Calculated properties

When hexagonal HfTiN2 (P-6m2) is calculated with PET-OMAD-S (machine-learned potential) (remark: without LO-TO splitting), the highest zone-center phonon is 680 cm⁻¹.